Crystal	Space group	System	expt.	Functional	Remark	Result
ScCoPt2	P4/mmm	-	-	GGA-PBEsol	-	volume 14.5 Å³/atom
Zr2VN2	C2/m	(100) surface, 9.0-Å-thick slab	-	GGA-PBEsol	-	surface energy 2.90 J/m2
delafossite ScAgO2	R-3m	(11-20) surface, 9.6-Å-thick slab	-	HSE	-	surface energy 1.03 J/m2
CaSc4Ga5	P4/mmm	(110) surface, 7.1-Å-thick slab	-	r2SCAN+D3(BJ)	-	surface energy 1.32 J/m2
Ga7N4P3	R3m	Si substituting for P (site 2 of 3), 11.1% Si	-	HSE	doubtful: the cell isn't fully relaxed	calculated gap between filled and empty levels 0.000 eV
TaVMn	Imma	neutral Va_Mn defect, supercell size: 36 atoms, reference: pure elements	-	r²SCAN	-	defect formation energy 2.71 eV
SrZn2	P63/mmc	Cd_Zn defect (6-fold site), 1 of 24 replaced	-	MACE-MPA-0 (machine-learned potential)	-	substitution energy 0.00 eV
Tl2HgBr4	C2/m	-	-	HSE	-	calculated smallest direct gap 2.918 eV
Se	P212121	neutral Va_Se defect (site 1 of 4), supercell size: 32 atoms, reference: pure elements	-	PBEsol+D3	doubtful: it includes the strain energy of another functional's geometry	defect formation energy 0.48 eV
α-PbO2	-	Fe_Pb defect, x_Fe = 25%	undoped PbO2 (β, P42/mnm): optical gap = 1.7 eV	r²SCAN	-	calculated widest gap near the Fermi level 0.206 eV; calculated gap between filled and empty levels 0.000 eV
Ba3HfFe2O9	P-3m1	neutral Va_O defect (next to 2 Fe), cell size N_atoms = 30	-	HSE	-	calculated widest gap near the Fermi level 0.597 eV; calculated gap between filled and empty levels 0.000 eV; net spin moment of the cell 18 μB; largest spin moment on one atom 3.998 μB
Sn2NiF6	P-3	two-dimensional structure, thickness 1 layer	-	r²SCAN	-	mean electron mass 2.64 m_e